Formula	Space group	System	Theory	Result
TaMg$_2$Cu$_3$O$_6$	P6$_3$/mcm	-	r²SCAN+U	density 6.05 g cm⁻³; energy relative to competing phases 12 meV per atom
ordered In$_{0.5}$Al$_{1.5}$O$_3$	R3	-	r²SCAN	density 5.15 g cm⁻³; energy relative to competing phases 63 meV per atom; atomization energy per atom 5.90 eV per atom
ordered In$_{0.8}$Al$_{0.2}$	I4/m	-	r²SCAN+rVV10	density 6.71 g cm⁻³; energy relative to competing phases 109 meV per atom; atomization energy per atom 2.76 eV per atom; density of states at the Fermi level 0.41 per eV per atom
LiCoSiO4	P4122	-	r²SCAN+U	density 4.37 g cm⁻³; energy relative to competing phases 14 meV per atom
LuHfN2	I41/amd	-	r²SCAN	density 12.92 g cm⁻³; energy relative to competing phases 25 meV per atom; atomization energy per atom 7.07 eV per atom; density of states at the Fermi level 0.22 per eV per atom
YIrB$_2$O$_6$	R-3	-	r²SCAN	density 6.28 g cm⁻³; energy relative to competing phases 90 meV per atom; atomization energy per atom 6.52 eV per atom
V$_2$PdCa$_2$O$_8$	C2/m	-	r²SCAN+rVV10	density 3.78 g cm⁻³; energy relative to competing phases 85 meV per atom; atomization energy per atom 5.78 eV per atom
lithium auride	Fm-3m	NSP calculation	HSE06	density 9.40 g cm⁻³
Sb$_2$As$_4$Te$_3$	P-3m1	-	r²SCAN+D4	density 6.43 g cm⁻³; energy relative to competing phases 110 meV per atom; density of states at the Fermi level 0.05 per eV per atom
TcMo$_4$SiB$_2$	Amm2	-	r²SCAN	density 8.95 g cm⁻³; energy relative to competing phases 87 meV per atom; atomization energy per atom 6.07 eV per atom; density of states at the Fermi level 0.51 per eV per atom
LiPtIn2	Fm-3m	-	r²SCAN+rVV10	density 10.38 g cm⁻³; energy relative to competing phases 13 meV per atom; atomization energy per atom 3.85 eV per atom; density of states at the Fermi level 0.22 per eV per atom
Bi$_4$Hf$_3$CsAs	P6/mmm	-	r²SCAN	density 8.88 g cm⁻³; energy relative to competing phases 131 meV per atom; atomization energy per atom 3.92 eV per atom; density of states at the Fermi level 0.31 per eV per atom